First-principles data

- surface decomposition of Al(C2H5)Cl* to Al(C2H5)* + Cl* on the Al termination of θ-CuAl2(001): rev-vdW-DF2 (remark: this method missed its lab check) Ea from the adsorbed reactant 0.44 eV
- *CH2NH → *CHNH + *H on Al3Ti(110) (Al-terminated): RPBE//rev-vdW-DF2 Ea from the adsorbed reactant 0.74 eV, energy of the activated complex relative to the reactant in the gas phase -0.07 eV
- surface reaction CH3OH_ads → CH3_ads + OH_ads on tetragonal MoSi2(112), Si termination: rev-vdW-DF2 (remark: this method missed its lab check) Ea from the adsorbed reactant 0.87 eV, energy of the activated complex relative to the reactant in the gas phase 0.17 eV
- *CH2CHCH2 → *CH2CCH2 + *H over Ru(0001): r²SCAN+rVV10//rev-vdW-DF2 (remark: the same calculation in rev-vdW-DF2 missed its lab check) Ea from the adsorbed reactant 0.45 eV
- reaction Mo(CH2CHCH2)Cp(CO)2* → Mo(CH2CHCH)Cp(CO)2* + H* on Mo(110) precovered with 4.6 H per nm², surface cell area 1.75 nm²: optB88-vdW//rev-vdW-DF2 (remark: the same calculation in rev-vdW-DF2 missed its lab check on clean surfaces' barriers; a bond is so stretched that an adsorbate may be little more than its pieces; an adsorbed state may be short-lived) Ea from the adsorbed reactant 0.61 eV
- dissociation of adsorbed CH2OH into adsorbed HCHO and an adsorbed H atom on Si-terminated MnP-type RhSi(011) (axes b < a < c): r²SCAN+rVV10//rev-vdW-DF2 (remark: the same calculation in rev-vdW-DF2 missed its lab check) Ea from the adsorbed reactant 0.71 eV
- *SiHF2 → *SiF2 + *H over Ir(211): RPBE//rev-vdW-DF2 (remark: the saddle is mainly another motion than the bond's breaking) Ea from the adsorbed reactant 0.01 eV
- surface reaction CH3O(ads) → HCHO(ads) + H(ads) on ScSi(010) with mixed Sc/Si termination (c < a < b): optB88-vdW//rev-vdW-DF2 (remark: the same calculation in rev-vdW-DF2 missed its lab check) Ea from the adsorbed reactant 1.27 eV